Calculated properties

Formula & Symmetry & Case & experiment & Functional & Result \\
\hline
BaSi2-type barium digermanide & - & - & density 5.14 g/cm³ (orthorhombic BaSi2 type) & r2SCAN & mass density 5.10 g/cc; energy relative to competing phases -60 meV atom⁻¹; E_coh per atom 3.90 eV per atom \\
Zr3Co3Al & Cmcm & - & - & r2SCAN & formation energy from the elements -0.33 eV per atom \\
disodium trititanate & #11 & - & - & r2SCANh & optical dielectric constant 3.92; wavenumber of the lowest optical phonon at the Γ point 69 cm-1; maximum zone-center phonon frequency with LO-TO splitting 977 cm-1 \\
Mo3Ru & #223 & - & - & G0W0@r2SCAN & τe at 2 eV (G₀W₀) 6.6 fs; G₀W₀ IMFP for 2 eV electrons 2.55 nm; G₀W₀ IMFP for 5 eV electrons 1.1 nm; G0W0 quasiparticle lifetime of holes 2 eV below the Fermi level 8.4 fs; hot-hole inelastic mean free path λh at 2 eV from one-shot GW 2.2 nm \\
X2-scandium monosilicate & - & - & - & PBE0 & static dielectric constant ε0 13.1 \\
Ge2NiSr & #63 & (100) facet, spin-paired calculation & - & r2SCAN & vacuum work function 3.63 eV \\
rock-salt baria & #225 & temperature: 300, carriers: electrons, doping: 19 & - & r2SCAN & AMSET-calculated n-type mobility at 300 K along the axis with the second-highest mobility 27 cm² V⁻¹ s⁻¹; fraction of electron scattering due to polar phonons in the pure crystal at 300 K 98 %; electron POP scattering rate at 300 K (undoped crystal) 124.9 per ps; electron drift mobility μ computed using AMSET at a carrier density of 10¹⁹ cm⁻³ and 300 K 65 cm² V⁻¹ s⁻¹; n-type electrical conductivity from AMSET at a carrier density of 10¹⁹ cm⁻³ and T = 300 K 105 S/cm; (S²σ)_max along the best-performing axis (n-type, T = 300 K, AMSET) 17.8 μW/(cm K²) \\
BN3Zr4 & #221 & - & - & r2SCAN, from the Fermi surface & mean intraband plasma frequency 5.34 eV \\